At the r2SCAN+rVV10 level, C5H2AgN5 (space group Pna21) shows a calculated bandgap energy of 2.39 eV.